O⁻ + RuH⁺ ion-pair channel of gas-phase Ru(O)H under electron impact by B2GP-PLYP-D3(BJ)//ωB97X-D3(BJ) (remark: not checked against measurements; a ground state's spin is unsure) -> thermochemical onset at 0 K 11.93 eV
gas-phase ion-pair formation e⁻ + SiH(vinyl) → SiH⁺ + C2H3⁻ + e⁻ by r2SCAN-D4//ωB97X-D3(BJ) (remark: not checked against measurements) -> thermochemical onset at 0 K 11.12 eV
reaction SiBr₂I(g) + e⁻ → SiBrI(g) + Br⁻(g) by ωB97M-V//ωB97X-D3(BJ) (remark: not checked against measurements) -> thermochemical onset at 0 K -1.17 eV
gas-phase dissociative ionization e⁻ + Co(EtCp)H → CoH + EtCp⁺ + 2 e⁻ by r2SCAN-D4//ωB97X-D3(BJ) (remark: not checked against measurements; a ground state's spin is unsure) -> thermochemical onset at 0 K 10.95 eV
gas-phase ion-pair formation e⁻ + GaMe2Et → GaMe2⁺ + C2H5⁻ + e⁻ by ωB97M-V//ωB97X-D3(BJ) (remark: not checked against measurements) -> thermochemical onset at 0 K 9.13 eV
gas-phase dissociative ionization e⁻ + SiEt2 → SiEt + C2H5⁺ + 2 e⁻ by CCSD(T)//ωB97X-D3(BJ) (remark: not checked against measurements) -> thermochemical onset at 0 K 11.07 eV
the gas-phase ion-pair formation e⁻ + ScI2 → ScI⁺ + I⁻ + e⁻ by r2SCAN-D4//ωB97X-D3(BJ) (remark: not checked against measurements; an electronic state is unsure) -> thermochemical onset at 0 K 6.97 eV
process AsH₂(SH)(g) + e⁻ → AsH(SH)(g) + H⁺(g) + 2e⁻ by PBE0-D3(BJ)//ωB97X-D3(BJ) (remark: not checked against measurements) -> thermochemical onset at 0 K 16.41 eV
gas-phase dissociative electron attachment e⁻ + InH3(NMe3) → InH3⁻ + NMe3 by ωB97M-V//ωB97X-D3(BJ) (remark: not checked against measurements) -> thermochemical onset at 0 K 0.41 eV
gas-phase ion-pair formation e⁻ + Rh(allyl)(CO) → Rh(CO)⁻ + allyl⁺ + e⁻ by ωB97M-V//ωB97X-D3(BJ) (remark: not checked against measurements) -> thermochemical onset at 0 K 9.87 eV
gas-phase dissociative electron attachment e⁻ + SiH3(iPr) → SiH2(iPr) + H⁻ by B2GP-PLYP-D3(BJ)//ωB97X-D3(BJ) (remark: not checked against measurements) -> thermochemical onset at 0 K 3.33 eV
gas-phase dissociative ionization e⁻ + Hf(MeCp)2 → Hf(MeCp)⁺ + MeCp + 2 e⁻ by B2GP-PLYP-D3(BJ)//ωB97X-D3(BJ) (remark: not checked against measurements; a ground state's spin is unsure) -> thermochemical onset at 0 K 10.56 eV